First-principles data

compound & space group & system & theory & remark & result \\
\hline
orthorhombic Mo$_2$CoB$_2$ & Immm, #71 & - & DFT-HSE06 & not checked against measurements; this method has a lower state, which isn't used & Sharvin conductance per unit area through the (111) plane 0.731 ×10¹⁵ S/m²; ballistic conductance per area, mean over all planes 0.727 ×10¹⁵ S/m² \\
orthorhombic ZrIrSi & Pnma, #62 & r2SCAN cell and atomic positions, with c > a > b & DFT-HSE06 & - & Sharvin conductance per unit area through the (111) plane 0.395 ×10¹⁵ S/m² \\
Hf2PbC & P63/mmc & - & DFT-PBEsol & not checked against measurements & Sharvin conductance per unit area through the (0001) plane 0.283 ×10¹⁵ S/m²; Sharvin conductance per unit area through the (10-10) plane 0.656 ×10¹⁵ S/m²; Sharvin conductance per unit area through the (11-20) plane 0.658 ×10¹⁵ S/m²; Sharvin conductance per unit area through the (10-11) plane 0.650 ×10¹⁵ S/m²; ballistic conductance per area, mean over all planes 0.564 ×10¹⁵ S/m² \\
orthorhombic SrAg$_2$ & Imma, #74 & r2SCAN-optimized geometry with lattice parameters a < b < c & DFT-HSE06 & - & Sharvin conductance per unit area through the (001) plane 0.410 ×10¹⁵ S/m²; Sharvin conductance per unit area through the (100) plane 0.439 ×10¹⁵ S/m²; Sharvin conductance per unit area through the (010) plane 0.352 ×10¹⁵ S/m²; Sharvin conductance per unit area through the (110) plane 0.448 ×10¹⁵ S/m²; Sharvin conductance per unit area through the (101) plane 0.442 ×10¹⁵ S/m²; Sharvin conductance per unit area through the (011) plane 0.385 ×10¹⁵ S/m² \\
theta-TaN & P-6m2 & - & TASK & not checked against measurements & Sharvin conductance per unit area through the (0001) plane 0.0207 ×10¹⁵ S/m²; Sharvin conductance per unit area through the (10-10) plane 0.0314 ×10¹⁵ S/m²; Sharvin conductance per unit area through the (11-20) plane 0.0314 ×10¹⁵ S/m²; Sharvin conductance per unit area through the (10-11) plane 0.0274 ×10¹⁵ S/m²; ballistic conductance per area, mean over all planes 0.0282 ×10¹⁵ S/m² \\
fluorite-type platinum dialuminide & Fm-3m, #225 & - & DFT-r2SCAN & not checked against measurements & Sharvin conductance per unit area through the (001) plane 0.926 ×10¹⁵ S/m²; Sharvin conductance per unit area through the (110) plane 0.898 ×10¹⁵ S/m²; Sharvin conductance per unit area through the (111) plane 0.928 ×10¹⁵ S/m²; ballistic conductance per area, mean over all planes 0.917 ×10¹⁵ S/m² \\
half-Heusler LiInSn & - & after r2SCAN structural relaxation & r²SCAN with spin–orbit coupling & its Fermi surface is small, so slight doping could change this greatly & Sharvin conductance per unit area through the (001) plane 0.0384 ×10¹⁵ S/m²; Sharvin conductance per unit area through the (110) plane 0.0390 ×10¹⁵ S/m²; Sharvin conductance per unit area through the (111) plane 0.0383 ×10¹⁵ S/m² \\
tetragonal Li$_2$PdH$_2$ & I4/mmm, #139 & after r2SCAN structural relaxation & DFT-r2SCAN & - & Sharvin conductance per unit area through the (001) plane 0.0562 ×10¹⁵ S/m²; Sharvin conductance per unit area through the (100) plane 0.252 ×10¹⁵ S/m²; Sharvin conductance per unit area through the (110) plane 0.251 ×10¹⁵ S/m²; Sharvin conductance per unit area through the (101) plane 0.241 ×10¹⁵ S/m²; Sharvin conductance per unit area through the (111) plane 0.247 ×10¹⁵ S/m² \\
hexagonal ZrRhSn & P-62m, #189 & after r2SCAN structural relaxation & r²SCAN with spin–orbit coupling & - & Sharvin conductance per unit area through the (0001) plane 0.404 ×10¹⁵ S/m²; Sharvin conductance per unit area through the (10-10) plane 0.0671 ×10¹⁵ S/m²; Sharvin conductance per unit area through the (11-20) plane 0.0658 ×10¹⁵ S/m²; Sharvin conductance per unit area through the (10-11) plane 0.351 ×10¹⁵ S/m² \\
half-Heusler MgPtSb & F-43m & r2SCAN structure & LAK & - & Sharvin conductance per unit area through the (001) plane 0.650 ×10¹⁵ S/m²; Sharvin conductance per unit area through the (110) plane 0.635 ×10¹⁵ S/m²; Sharvin conductance per unit area through the (111) plane 0.666 ×10¹⁵ S/m² \\
rhombohedral Pd$_7$P$_3$ & R-3, #148 & after r2SCAN structural relaxation & LAK & - & Sharvin conductance per unit area through the (0001) plane 0.377 ×10¹⁵ S/m²; Sharvin conductance per unit area through the (10-10) plane 0.326 ×10¹⁵ S/m²; Sharvin conductance per unit area through the (11-20) plane 0.324 ×10¹⁵ S/m²; Sharvin conductance per unit area through the (10-11) plane 0.362 ×10¹⁵ S/m² \\
cubic Au$_3$Cd & Pm-3m, #221 & - & TASK & not checked against measurements & Sharvin conductance per unit area through the (001) plane 0.850 ×10¹⁵ S/m²; Sharvin conductance per unit area through the (110) plane 0.889 ×10¹⁵ S/m²; Sharvin conductance per unit area through the (111) plane 0.866 ×10¹⁵ S/m²; ballistic conductance per area, mean over all planes 0.865 ×10¹⁵ S/m² \\